Simulation summary

We ran r²SCAN+rVV10 on TlAg$_{2}$Np$_{3}$S$_{8}$ [R3m] and found that its magnetization M is 0.7 μB/atom.
When Sn$_{2}$BiSb [R$\bar{3}$m] is calculated with r²SCAN+rVV10, the Fermi-level DOS projected onto Sn 5s orbitals (per eV per Sn atom) is 0.10, the Fermi-level DOS projected onto Sn 5p orbitals (per eV per Sn atom) is 0.28, the Fermi-level DOS projected onto Bi 6s orbitals (per eV per Bi atom) is 0.026, the Fermi-level DOS projected onto Bi 6p orbitals (per eV per Bi atom) is 0.49, the Fermi-level DOS projected onto Sb 5s orbitals (per eV per Sb atom) is 0.036 and the Fermi-level DOS projected onto Sb 5p orbitals (per eV per Sb atom) is 0.37.
We ran r²SCAN + SOC on BaLaCo4P4 [P4/mmm] and found that its magnetocrystalline anisotropy constant is -0.76 MJ/m³ and its MAE is -0.20 meV per magnetic atom.
We ran r²SCAN+rVV10 on CsLiSrBr4 [P21/m] and found that its n-type DOS effective mass is 0.37 m0, its effective density of states in the conduction band at room temperature is 5.7e+18 cm^-3, its E$_{CB2}$ − E$_{CB1}$ is 0.92 eV, its effective hole mass is 1.4 m0, its hole density-of-states effective mass is 2.9 m0 and its N$_{v}$ at room temperature is 1.2e+20 cm^-3.
When Ba$_{4}$Ag$_{4}$Si$_{2}$Te$_{9}$ [Pbam] is calculated with r²SCAN+rVV10 shifted to the HSE06 gap, the long-wavelength refractive index is 2.94, the electronic dielectric constant is 8.62, the refractive index at a wavelength of 589 nm is 3.54, the birefringence in the long-wavelength limit is 0.090, the birefringence (λ = 589 nm) is 0.149 and the optical absorption edge at 1 μm⁻¹ (direct transitions only) is 1.63 eV.
When Ta$_{3}$FeN [Cmcm] is calculated with r2SCAN, the plasma frequency is 2.41 eV, the root mean square (RMS) electron velocity on the Fermi surface is 2.31 ×10⁵ m/s, the ρ$_{0}$ × λ is 22.7 ×10⁻¹⁶ Ω m², the minimum plasma energy ħω_p is 2.16 eV, the largest intraband plasma frequency is 2.70 eV and the resistivity–mean free path product along the best axis is 18.6 ×10⁻¹⁶ Ω m².
When YAg$_{2}$O$_{4}$ [C2/c] is calculated with r2SCAN, the ΔH$_{f}$ is -1.5 eV/atom.
We ran r²SCAN shifted to the HSE06 gap on Li$_{2}$SrSe$_{2}$ [P$\bar{3}$m1] and found that its long-wavelength refractive index is 2.12, its electronic dielectric constant is 4.49, its refractive index at a wavelength of 589 nm is 2.21, its birefringence in the long-wavelength limit is 0.010, its birefringence (λ = 589 nm) is 0.010 and its Abbe coefficient is 17.
When Ag$_{2}$ZrI$_{8}$ [C2/m] is calculated with r²SCAN+rVV10, the V$_{zz}$(Ag) is 11.5 ×10²¹ V/m², the η of the EFG at Ag is 0.13, the V$_{zz}$(Zr) is -3.87 ×10²¹ V/m², the η of the EFG at Zr is 0.57, the Zr quadrupolar coupling magnitude is 16.5 MHz and the highest NQR transition frequency for Zr is 4.67 MHz.
We ran r2SCAN on HfVAl [Amm2] and found that its mean atoms-in-molecules (AIM) basin volume for Hf is 17.1 Å³, its mean atoms-in-molecules (AIM) basin volume for V is 16.2 Å³ and its mean atoms-in-molecules (AIM) basin volume for Al is 18.2 Å³.
When CoPd$_{6}$Cu [P4/mmm] is calculated with r2SCAN, the width of the hyperbolic region is 0.00 eV and the average interband dielectric loss factor ε″ over the 800–2500 nm band is 44.
We ran r²SCAN+rVV10 on CsRb(SeH)2 [Pm] and found that its Rb quadrupolar coupling magnitude is 4.59 MHz and its highest NQR transition frequency for Rb is 2.30 MHz.
When KO$_{4}$H$_{4}$F [Pbca] is calculated with r²SCAN shifted to the HSE06 gap, the long-wavelength refractive index is 1.46, the electronic dielectric constant is 2.12, the refractive index at a wavelength of 589 nm is 1.46, the birefringence in the long-wavelength limit is 0.075, the birefringence (λ = 589 nm) is 0.077 and the Abbe coefficient is 92.
When YCl$_{2}$ [R3m] is calculated with r²SCAN+rVV10, the energy above hull (E$_{hull}$) is 33 meV atom⁻¹, the crystal binding energy relative to isolated atoms is 4.74 eV/atom and the density is 3.48 g/cm^3.
We ran r2SCAN on YRuGe [I4/mmm] (remark: metallic, and in good metals electrons carry most of the heat) and found that its B/G is 1.53, its longitudinal acoustic velocity is 4.89 km s⁻¹, its transverse elastic wave velocity v$_{t}$ is 2.89 km s⁻¹, its average sound velocity is 3.20 km s⁻¹, its characteristic Debye temperature Θ is 352 K and its κ$_{L}$,min is 0.81 W/m·K.
When Ti$_{2}$Pd$_{2}$Sn [R$\bar{3}$m] is calculated with r2SCAN, the lightness (L*) is 79, the colour parameter a* is -2, the color parameter b* is 4 and the metric chroma C*$_{ab}$ is 4.